Calculated properties

Rb2K3LiO2Te (space group Pmm2) was studied in SevenNet-0 (machine-learned potential) (remark: without LO-TO splitting), where its top zone-centre optical mode equals 827 cm^-1. Within PET-OMat-S (machine-learned potential), Pb5SSe3Te (space group R3m) is found to have an atomic volume of 30.4 A^3/atom. Within PET-OMat-S (machine-learned potential), LiScS2 (space group I41/amd) is found to have a formation energy per atom of -1.76 eV/atom. NiPd2Zn (space group Fm-3m) (same cell size and shape as NiAu2Zn) was studied in LAK, where its DOS near E_F (about ±0.2 eV) equals 0.948 states/eV per atom, its average v_F equals 2.164 10⁵ m/s, its spin polarisation of the electronic states near the Fermi level equals -80.33 % and its highest spin moment of any atom equals 1.013 μB. Zn4S2SeTe (space group P3m1) was studied in Stillinger-Weber (force field), where its arithmetic mean of the Voigt and Reuss shear moduli equals 36.08 GPa, its Hill Young's modulus E_H equals 96.43 GPa, its elastic stiffness constant C11 equals 168.3 GPa, its elastic stiffness constant C12 equals 84.65 GPa, its elastic stiffness constant C13 equals 64.44 GPa and its elastic stiffness constant C33 equals 132.0 GPa. Cd2HfSnO6 (space group R3) (+1.5% biaxial strain in the (0001) plane) was studied in LC-ωPBE, where its calculated minimum direct energy gap equals 8.927 eV. Within HSE06+D3(BJ), TiNbSe4 (space group P2/m) ((001)-plane biaxial strain: -2%) is found to have a DOS near E_F (about ±0.2 eV) of 0.360 states/eV per atom, a strain energy of 8.501 meV atom⁻¹ and an average in-plane stress (σ_xx + σ_yy)/2 (tensile > 0) of -3.503 GPa. NbWMo2 (space group F-43m) was studied in RPA@r2SCAN, where its formation energy per atom equals -0.07 eV/atom. ordered Cs1.5Rb0.5S (space group P-4m2) (under 0.5 GPa) was studied in DFT (r2SCAN), where its static k value equals 6.4. Within hybrid DFT (HSE06), Zr3TaV4Ge4 (space group I4mm) is found to have a softest optical mode frequency at q = 0 (negative if unstable) of 106.9 cm^-1. CsKLiP (space group R3m) was studied in hybrid DFT (HSE06), where its calculated energy band gap equals 0.28 eV. MgZn4Se4Te (space group Cm) was studied in PET-OMAD-S (machine-learned potential), where its atomic volume equals 24.2 A^3/atom.